Computed values

acac* + H<sub>2</sub>O* → Hacac* + OH* on Rh(211), Hacac: acetylacetone (enol), acac: acetylacetonate by harmonic transition-state theory on optB88-vdW//rev-vdW-DF2 (remark: the same calculation in rev-vdW-DF2 missed its lab check on barriers) → log10 of the site-normalized forward rate constant in s⁻¹ at unit coverages, 200 °C 10.0, log10 of the site-normalized forward rate constant in s⁻¹ at unit coverages, 300 °C 10.3, log10 of the site-normalized forward rate constant in s⁻¹ at unit coverages, 400 °C 10.5, log10 of the reverse rate constant in s⁻¹ at 300 °C, per site at unit coverages 10.3
low-density a-InGaZnO<sub>4</sub> model with ρ = 4.75 g·cm⁻³, O atom (bonded to 2 In and 1 Zn; 3.97 Å from the defect) at an O vacancy (charge 0; the missing O was bonded to 1 In, 1 Ga and 2 Zn; nearest metals Zn at 2.1 Å, Ga at 2.2 Å, In at 2.3 Å, Zn at 2.4 Å and Zn at 3.0 Å) by DFT (r2SCAN) (remark: not checked against measurements; a learned potential made the glass; with the core hole its sign may differ) → initial-state O 1s core-level binding energy shift relative to the O average in the defect-free film -0.10 eV, initial-state O 1s core-level shift (CLS) from the same atom's binding energy in the pristine structure 0.00 eV
zinc-blende gallium phosphide, Sb<sub>P</sub> center, N<sub>defect</sub> = 1E+20 cm-3, zero defect charge by PBEsol (partly with r2SCAN force constants) + T-matrix and Boltzmann transport (remark: the same calculation in r2SCAN missed its lab check) → mean defect-induced phonon scattering rate at 0.5 THz 0.022 ns⁻¹, mean defect-induced phonon scattering rate at 1 THz 0.50 ns⁻¹, mean defect-induced phonon scattering rate at 1.5 THz 6.4 ns⁻¹, mean defect-induced phonon scattering rate at 2 THz 110 ns⁻¹, mean defect-induced phonon scattering rate at 3 THz 41 ns⁻¹
H atom transfer from adsorbed AlH<sub>2</sub>F to the Al-terminated RuAl(100) surface, leaving AlHF* by rev-vdW-DF2 (remark: this method puts whole depositions too far uphill) → reaction energy for separately adsorbed reactants and products 0.52 eV
2H-WSe2 in P63/mmc, Cl on Se's site next to a vacancy of Se, 2H polytype, at the measured lattice, charge -1, atom: W with 1 Cl at 2.45 Å, 4 Se at 2.49 to 2.60 Å and 1 W at 2.78 Å, 2.4 Å from the defect by r2SCAN ΔSCF (remark: such values missed their lab check, which had only other elements) → W 4f core-level binding energy shift from the defect-free crystal -0.58 eV, initial-state component of the tungsten 4f XPS chemical shift, referenced to the defect-free host -0.50 eV, final-state relaxation contribution to the W 4f BE shift from the perfect-lattice value -0.08 eV
H/Si(110) (1 H on each first-layer Si), reaction Si-H* + Si2H6 → Si-SiH2(SiH3)* + H2, 1.25 nm² supercell, gas pressure 10 Pa by transition-state theory on ωB97M-V//r2SCAN+rVV10 (remark: r2SCAN+rVV10 missed its lab check on sticking probabilities; with estimated vibrations) → log10 of the rate constant from the adsorbed state in s⁻¹ at 250 °C -15.3
the gas-phase reaction Ag(iPr-amd) + H2O → Ag(OH) + HiPr-amd, iPr-amd: N,N'-diisopropylacetamidinato by r2SCAN-D4//PBE0-D3(BJ) (remark: not checked against measurements) → ΔH<sub>rxn</sub> at 298 K 54.1 kJ mol⁻¹
(212) twin interface in C11b-type MoSi<sub>2</sub> by DFT-PBEsol (remark: not checked against measurements) → GB energy 2.070 J/m^2